Simulation summary

We ran LDA (VWN) on a 2D sheet of rhombohedral boron nitride (1L) and found that its hole effective mass (harmonic mean over directions) is 0.628 mₑ.
We ran DFT (r2SCAN) on tetragonal Al4SbAs2P in P-42m, No. 111 and found that its hole effective mass (harmonic mean over directions) is 0.263 mₑ, its G_H is 42.64 GPa, its Hill-averaged Young's modulus is 107.1 GPa and its highest phonon frequency at q = 0 for the cell used in the calculation is 401.1 cm⁻¹.
When rhombohedral InAl2ScO6 in R3, No. 146 is calculated with DFT (PBE), the hole effective mass (harmonic mean over directions) is 1.970 mₑ.
When cubic ZrCe3O8 in Pm-3m, No. 221 is calculated with DFT (r2SCAN), the hole effective mass (harmonic mean over directions) is 2.015 mₑ, the G_H is 83.60 GPa, the Hill-averaged Young's modulus is 220.9 GPa, the highest phonon frequency at q = 0 for the cell used in the calculation is 612.2 cm⁻¹, the Hill-averaged Poisson ratio is 0.321 and the longitudinal wave velocity of the polycrystalline aggregate is 6.770 km s⁻¹.
When rhombohedral GaInSe2 in R3m, No. 160 is calculated with PBE+D3(BJ), the hole effective mass (harmonic mean over directions) is 0.119 mₑ, the G_H is 16.94 GPa, the Hill-averaged Young's modulus is 42.53 GPa, the second-order elastic constant C11 is 75.71 GPa and the second-order elastic constant C12 is 21.60 GPa.
We ran DFT (PBEsol) on a sheet of SiSSe and found that its hole effective mass (harmonic mean over directions) is 0.399 mₑ.
When cubic Ba4S3O in Pm-3m, No. 221 is calculated with DFT (PBE), the hole effective mass (harmonic mean over directions) is 1.255 mₑ.
We ran r2SCAN+D3(BJ) on orthorhombic MoWS4 in Pmmn, No. 59 and found that its hole effective mass (harmonic mean over directions) is 0.694 mₑ.
We ran DFT (LDA) on CdZnMoWO8 in P2 (remark: doubtful) and found that its hole effective mass (harmonic mean over directions) is 1.044 mₑ.
We ran DFT (PBE) on rhombohedral AlInO3 in R3c, No. 161 and found that its hole effective mass (harmonic mean over directions) is 2.719 mₑ.
We ran DFT (r2SCAN) on orthorhombic bismuth selenoiodide in Pnma, No. 62 (remark: doubtful) and found that its hole effective mass (harmonic mean over directions) is 0.971 mₑ.
We ran r2SCAN+D3(BJ) on monoclinic Sb4S3Te2Se in Pm, No. 6 and found that its hole effective mass (harmonic mean over directions) is 0.625 mₑ and its mixing energy relative to Sb4S3Se3 and Sb4S3Te3 in the P21/m structure is 4.625 meV per atom.